Computed values

formula; space group; case; functional; remark; result
Mo4GaGeC2; P-6m2; Si substituting for Ge, 1 in 4; DFT-r2SCAN; -; "lattice constant a 3.101 Å; lattice constant c 12.70 Å; mean distance from the doped site to its 6 nearest neighbours 2.625 Å; change in volume per atom -0.458 %"
trigonal magnesium lead tin selenide MgPbSnSe3; #156; (11-20) slab, film thickness 10.3 Å; HISS; -; ionization potential 4.94 eV
monoclinic potassium copper hydride KCuH2; #12; V_Cu^×, 32-atom cell, μ_i = μ_i(pure element); rMS-RPBEl; doubtful: it includes the strain energy of another functional's geometry; defect formation energy 1.10 eV
hexagonal cesium aluminum fluoride CsAlF4; #189; Si_Al, substituted fraction x = 1/6; DFT-r2SCAN; -; "theoretical widest gap near the Fermi level 7.478 eV; theoretical gap between filled and empty levels 0.000 eV"